Computed values

Task: estimate the r2SCAN result for DyNbRh6 [Fm-3m].
Answer: density 11.94 g/cm3 and density of states at the Fermi level 0.595 per eV per atom

Task: estimate the r2SCAN+U result for NiAl2SiO6 [R3].
Answer: density 4.60 g/cm3 and decomposition energy (negative if stable) 85 meV/atom

Measurements on MnWO4 (huebnerite (wolframite type), P2/c) find a density of 7.228 g/cm³ (298 K, X-ray density, X-ray diffraction).
Q: What does r2SCAN+U give for manganese tungstate [No. 63]?
A: The density is 5.84 g/cm3 and the decomposition energy (negative if stable) is 74 meV/atom.

Q: What does PBE give for CeIrAl₄Si₂ [No. 123]?
A: The density is 5.72 g/cm3, the decomposition energy (negative if stable) is -42 meV/atom, the cohesive energy (E_coh) is 4.95 eV atom⁻¹ and the density of states at the Fermi level is 0.71 per eV per atom.